Calculated properties

Fe₂CoPd₃ in #10 | PET-OMat-S (machine-learned potential) | bulk modulus: 145 GPa
Li4MgZn3As4 in P-43m | PBEsol | bulk modulus: 57 GPa
CaCuMnGe₂ in #119 | PET-OMat-S (machine-learned potential) | bulk modulus: 70 GPa
Ba₄N₂HI in #166 | HSE06 | bulk modulus: 36 GPa
Cu2ZnSnSeTe3 in Cm | PBEsol | bulk modulus: 56 GPa
Mo3Cr in Immm | MACE-MPA-0 (machine-learned potential) | bulk modulus: 281 GPa
LuSc₂Ga₂N₅ in #166 | PET-OMAD-S (machine-learned potential) | bulk modulus: 197 GPa
Mg2NiCu3 in R-3m | PBEsol | bulk modulus: 113 GPa